ωB97M-V/SMD//B3LYP-D4 run on first transition state in the aqueous cleavage of the Si-C bond of Si(OH)3-CH2Si(OH)3 (a cluster model of SiC or SiCO) by F⁻, 3 further explicit waters, etchant at 1 mol/L, associative path; at this point: Si-F forms finished: WBI(Si–C_leaving) = 0.75, IAO net charge q(Si) of the central atom = 1.81 e, intrinsic atomic orbital (IAO) charge of the departing carbon = -1.19 e, Si-F WBO (bond being formed) = 0.24